Na<sub>4</sub>FeO<sub>3</sub> (space group Cc) / r2SCAN+U and HSE06 / square of the largest thickness-shear coupling factor k: 4.8 % / maximum e<sub>31</sub>,f of a clamped film: 0.52 C/m2 / largest piezoelectric energy harvesting (PEH) figure of merit: 3.4 GPa
WTe2 (space group R3m) / r2SCAN+rVV10 and r2SCAN / square of the largest thickness-shear coupling factor k: 2.0 % / maximum e<sub>31</sub>,f of a clamped film: 0.50 C/m2 / largest piezoelectric energy harvesting (PEH) figure of merit: 1.5 GPa
AgIn<sub>5</sub>Te<sub>8</sub> (space group P-42m) / r2SCAN+rVV10 and r2SCAN / square of the largest thickness-shear coupling factor k: 1.2 % / maximum e<sub>31</sub>,f of a clamped film: 0.18 C/m2 / largest piezoelectric energy harvesting (PEH) figure of merit: 0.3 GPa
ZnGa<sub>2</sub>Te<sub>3</sub>Se (space group P1) / r2SCAN+rVV10 and r2SCAN / square of the largest thickness-shear coupling factor k: 0.2 % / maximum e<sub>31</sub>,f of a clamped film: 0.09 C/m2 / largest piezoelectric energy harvesting (PEH) figure of merit: 0.07 GPa